Calculations on Rb6Au2H3Br (C2/m) with HSE06 yield a calculated smallest direct band-gap energy Eg,dir of 1.75 eV, a calculated fundamental gap including spin–orbit effects of 1.69 eV and a calculated lowest direct bandgap including spin-orbit interaction of 1.76 eV.
With r2SCAN+rVV10, we obtain for SnCuTlCl₆ (P-31c, trigonal) a mean atoms-in-molecules (AIM) charge on Tl of 0.79 e, a mean atoms-in-molecules (AIM) charge on Cu of 0.74 e, a mean atoms-in-molecules (AIM) charge on Sn of 2.09 e and a mean atoms-in-molecules (AIM) charge on Cl of -0.60 e.
Calculations on AlAg₂CsF₆ (R-3, rhombohedral) with r2SCAN yield an electron density-of-states effective mass of 0.53 m₀, an electron effective density of states (Nc) at 300 K of 9.6e+18 cm^-3, a CB1–CB2 separation of 2.93 eV, an effective hole mass of 37 m₀, a hole density-of-states effective mass of 36 m₀ and a valence band effective density of states Nv at 300 K of 5.5e+21 cm^-3.
With r2SCAN, we obtain for Co₄Y (I4/mmm, tetragonal) an elastic stiffness constant C11 of 198 GPa, an elastic stiffness constant C12 of 86.6 GPa, an elastic stiffness constant C13 of 110 GPa, an elastic stiffness constant C33 of 196 GPa, an elastic stiffness constant C44 of 63.8 GPa and an elastic stiffness constant C66 of 49.1 GPa.
Calculations on NiW₃P₆O₂₄ (P1, triclinic) with r2SCAN+U yield a nearest-neighbour bond length d(P–O) of 1.47 Å, a nearest-neighbour bond length d(W–O) of 1.88 Å and a nearest-neighbour bond length d(Ni–O) of 2.02 Å.
Calculations on RuCo₅Zr₆ (Cmmm, orthorhombic) with r2SCAN yield a ρ × λ (worst axis) of 15.3 ×10⁻¹⁶ Ω m² and a transport spin polarisation of 21 %.
Calculations on Ni12ZnSi3 (P4/mmm) with r2SCAN yield an E_f of -0.35 eV per atom.
With r2SCAN+rVV10, we obtain for NaGaPo2 (I4/mcm) an imaginary dielectric function ε2 (interband only) at 3 eV of 12 and an imaginary dielectric function ε2 (interband only) at 5 eV of 10.
Calculations on ScYBa₃S₆ (R-3c, rhombohedral) with r2SCAN+rVV10 shifted to the HSE06 gap yield a refractive index at 589 nm (E ⊥ c) of 2.40 and a refractive index at 589 nm for light polarized along c of 2.56.
With r2SCAN, we obtain for Fr2AmTe3O12 (R-3m) a mean atoms-in-molecules (AIM) charge on Fr of 0.92 e, a mean atoms-in-molecules (AIM) charge on Am of 2.45 e, a mean atoms-in-molecules (AIM) charge on Te of 3.49 e and a mean atoms-in-molecules (AIM) charge on O of -1.23 e.
With r2SCAN, we obtain for Zn₈Mg₃Sr₃ (Immm, orthorhombic) an elastic stiffness constant C44 of 27.0 GPa, an elastic stiffness constant C55 of 16.7 GPa and an elastic stiffness constant C66 of 34.8 GPa.
With r2SCAN, we obtain for YTaON2 (P1) a valence-band separation Ev1 − Ev2 of 0.03 eV.